Cd4OS3 (space group P-43m, no. 215); DFT (r2SCAN); density 5.12 g/cm³; energy above competing phases 68 meV/atom; cohesive energy 2.85 eV/atom
InHf4N3 (space group P63/mmc, no. 194); DFT (r2SCAN); density 12.79 g/cm³; energy above competing phases 6 meV/atom; cohesive energy 6.80 eV/atom; states at Fermi level 0.22 per eV per atom
Co4GeB (space group Pnma); DFT (r2SCAN); density 8.60 g/cm³; energy above competing phases 83 meV/atom; cohesive energy 4.88 eV/atom; states at Fermi level 0.49 per eV per atom
TaGa (space group P4/mmm, no. 123); DFT (r2SCAN); density 12.78 g/cm³; energy above competing phases 169 meV/atom; cohesive energy 5.55 eV/atom; states at Fermi level 0.40 per eV per atom
La8RhGe5 (space group I-4); DFT (r2SCAN); density 6.42 g/cm³; energy above competing phases 37 meV/atom; cohesive energy 4.92 eV/atom; states at Fermi level 0.40 per eV per atom
Zr3N (space group R-3c, no. 167); DFT (r2SCAN); density 6.55 g/cm³; energy above competing phases 13 meV/atom; cohesive energy 6.49 eV/atom; states at Fermi level 0.78 per eV per atom
LiPd2Pt (space group Cmmm, no. 65); DFT (r2SCAN); density 12.03 g/cm³; energy above competing phases -11 meV/atom; cohesive energy 4.24 eV/atom; states at Fermi level 0.81 per eV per atom
Hf5Te4 (space group I4/m, no. 87); DFT (r2SCAN); density 10.69 g/cm³; energy above competing phases 27 meV/atom; cohesive energy 5.26 eV/atom; states at Fermi level 0.58 per eV per atom
Sc8ZrN6 (space group C2/m); DFT (r2SCAN); density 4.20 g/cm³; energy above competing phases 54 meV/atom; cohesive energy 6.15 eV/atom; states at Fermi level 0.44 per eV per atom
Mn6CoRu (space group Cmmm, no. 65); DFT (r2SCAN); density 7.55 g/cm³; energy above competing phases 23 meV/atom; cohesive energy 3.94 eV/atom; states at Fermi level 0.35 per eV per atom
Hf5Sn4 (space group P63/mcm); DFT (r2SCAN); density 11.69 g/cm³; energy above competing phases -31 meV/atom; cohesive energy 5.42 eV/atom; states at Fermi level 0.41 per eV per atom
monoclinic niobium ditelluride (space group C2/m, no. 12); r²SCAN+rVV10; density 7.23 g/cm³; energy above competing phases -52 meV/atom; cohesive energy 4.47 eV/atom; states at Fermi level 0.37 per eV per atom [measured: density = 7.6 g/cm³]
Ca2Hg (space group Pnma, no. 62); DFT (r2SCAN); density 4.98 g/cm³; energy above competing phases -11 meV/atom; cohesive energy 1.99 eV/atom; states at Fermi level 0.81 per eV per atom
HgNb6Te8 (space group P-3); DFT (r2SCAN); density 7.93 g/cm³; energy above competing phases 3 meV/atom; cohesive energy 4.33 eV/atom; states at Fermi level 0.42 per eV per atom
In7GaP8 (space group F-43m, no. 216); r²SCAN+rVV10; density 4.70 g/cm³; energy above competing phases 14 meV/atom; cohesive energy 3.48 eV/atom
rock-salt strontium oxide; DFT (r2SCAN); density 5.01 g/cm³; energy above competing phases -830 meV/atom; cohesive energy 5.29 eV/atom [measured: density = 5.1 g/cm³ (rock-salt), cohesive energy = 5.2008 eV per atom (cubic, 0 K)]